DFT results

formula & method & Si-L bond length in the reactant (L = leaving ligand, bound through Cl) [Å] & total Wiberg-Mayer bond order to the leaving ligand & relaxed bond stiffness (inverse compliance) of the bond being cleaved [N/m] & net Bader charge on the leaving group in the reactant [e] & ΔE_elec for dissociation into unrelaxed fragments [kJ mol⁻¹] \\
\hline
gas-phase reaction SiCl3I → SiCl2I + Cl & PBE0-D3(BJ) & 2.028 & 0.90 & 298 & -0.74 & 437 \\
gas-phase reaction SiF3Cl → SiF3 + Cl & PBE0-D3(BJ) & 2.000 & 0.97 & 347 & -0.74 & 486 \\